First-principles data

Within RPBE ΔSCF on r²SCAN+rVV10 geometries, an As atom (bonded to 3 C) of gaseous triethylarsine (AsEt3) (isolated molecule) (remark: its lab check passed, but lacked some of these elements) is found to have a core-level As 3d5/2 binding-energy shift (relative to As bonded to 3 H in gaseous AsH3) of -1.72 eV.
Within RPBE ΔSCF on r²SCAN+rVV10 geometries, an As atom (bonded to 3 Cl, and to Cu of the surface) of intact adsorbed AsCl3 on clean Cu(111) (coverage 1.14 per nm²) (remark: not checked against measurements; at best metastable, as a reacted form is lower) is found to have a core-level As 3d5/2 binding-energy shift (relative to As bonded to 3 Cl in gaseous AsCl3, after adding the adsorbate-free surface's work function) of -3.57 eV.
Within HSE06 ΔSCF on r²SCAN+rVV10 geometries, an As atom (bonded to 3 H, and to Al of the surface) of intact adsorbed AsH3 on clean α-Al2O3(0001) surface (coverage 0.73 per nm²) (remark: not checked against measurements) is found to have a core-level As 3d5/2 binding-energy shift (relative to As bonded to 3 H in gaseous AsH3) of 0.59 eV.
Within HSE06 ΔSCF on r²SCAN+rVV10 geometries, a surface As atom (bonded to 3 Ga, and to In of the adsorbate; 0.2 Å below the adsorbate-free surface's top heavy atom) beside reacted InMe3 (split into C2H6In (on As) and CH3 (on Ga)) on bare GaAs(110) surface (coverage 0.74 per nm²) (remark: its lab check passed, but had no case like this; other products may be lower) is found to have a core-level As 3d5/2 binding-energy shift (relative to the substrate's own line) of 0.10 eV.
An As atom (bonded to 4 Mo of the surface) of reacted AsH3 (split into As (on Mo) and 3 × H (on Mo)) on clean Mo(110) (coverage 0.89 per nm²) was studied in r²SCAN ΔSCF on r²SCAN+rVV10 geometries (remark: not checked against measurements; other products may be lower), where its core-level As 3d5/2 binding-energy shift (relative to As bonded to 3 H in gaseous AsH3, after adding the adsorbate-free surface's work function) equals -4.24 eV, its initial-state part of the As 3d5/2 shift (relative to As bonded to 3 H in gaseous AsH3, after adding the adsorbate-free surface's work function) equals 0.00 eV and its final-state (screening) part of the As 3d5/2 shift (relative to As bonded to 3 H in gaseous AsH3, after adding the adsorbate-free surface's work function) equals -4.24 eV.